LAK on r2SCAN geometries gives an H atom (neighbours Zn at 1.65 Å (which has 3 O), In at 2.16 Å (5 O), In at 2.43 Å (5 O); nearest O at 2.62 and 2.67 Å) at an O vacancy holding two H (charge +2; as one H on metal and a hydroxyl; the missing O was bonded to 3 In and 1 Zn; nearest metals Zn at 1.7 Å, In at 2.2 Å, In at 2.3 Å, In at 2.5 Å and Zn at 3.0 Å) in InGaZnO4 in the amorphous phase (remark: such values missed their lab check, which had only other elements; a learned potential made the glass) a quadrupole coupling C_Q of ²H of 0.050 MHz and a field-gradient asymmetry η of 0.26. hybrid DFT (HSE06) gives substitutional Os on the Si site (Os_Si) in quartz (SiO2) in P3221, no. 154 (charge +1, spin 1/2, about C2 symmetry, nucleus: Si with 4 O at 1.59 to 1.67 Å, 3.15 Å from the atom with the most spin, mean of 2 alike) (remark: the isotropic part lacks core polarization) a principal ²⁹Si hyperfine value (smallest in size) of -10.6 MHz, a principal ²⁹Si hyperfine value (middle in size) of -10.8 MHz and a principal ²⁹Si hyperfine value (largest in size) of -15.3 MHz. rev-vdW-DF2 predicts that the loss of one H atom from adsorbed CH3CCH to the Ir(111) surface, leaving CH3CC* and H* (remark: this method missed its lab check) has an activation barrier from the adsorbed reactant of 1.25 eV and an energy of the transition state relative to the gas-phase reactant of -1.80 eV. optB88-vdW//rev-vdW-DF2 predicts that the reaction SiH2N(CH3)2* → SiHN(CH3)2* + H* on Si-terminated TiSi(210) (axes b < c < a) (remark: not checked against measurements) has a reaction energy (each species adsorbed separately) of 0.11 eV.